DFT results

Formula	Symmetry	Case	Functional	Remark	Result
bare GaAs(110)	-	band of the antisymmetric C-H stretch of CH3 bonded to N (the higher in wavenumber of 2 such; 2 modes per cell) at the reacting site after the step SiMe3(NMe2) → SiMe3* + NMe2*, 1.4 nm² cell	r2SCAN+rVV10	not checked against measurements; the product may have lower forms	infrared intensity (per cell, field normal to the surface) 6.6 km/mol
wurtzite ZnO	-	Mn on the Zn site, neutral defect with 5 unpaired electrons, concentration 1 × 10²⁰ cm⁻³	r2SCAN + T-matrix and Boltzmann transport	this method missed its lab check; leaves out scattering by the defect's spin or reorientation; the longest shear waves are probably too slow	mean phonon-defect scattering rate from the mass change alone (0.5 THz) 0.00031 ns⁻¹; mean phonon-defect scattering rate from the mass change alone (1 THz) 0.0047 ns⁻¹
4H-SiC	#186	As-H pair (As_Si–H_i), k-type Si site, M = 1 μB (q = +1), M = 0 μB (q = 0), metastable structure at q = 0	DFT-HSE06	one charge is never the lowest (negative U); such energies were too low in their lab check	vertical emission energy if radiative (electron capture at charge +1) 1.20 eV; vertical photoionization energy (electron release from charge 0) 2.42 eV; vertical emission energy if radiative (hole capture at charge 0) 0.72 eV; vertical photoionization energy (hole release from charge +1) 1.95 eV
amorphous In-Ga-O with In:Ga = 1:5	-	O atom (bonded to 1 In and 2 Ga; to 1 In and 3 Ga without the defect; 2.88 Å from the defect) at interstitial H (charge +1; as a hydroxyl; nearest metals Ga at 2.5 Å, In at 2.6 Å, Ga at 2.6 Å, Ga at 2.7 Å and In at 2.8 Å)	HSE06 on r2SCAN geometries	such values missed their lab check; a learned potential made the glass	quadrupole coupling C_Q of ¹⁷O 3.66 MHz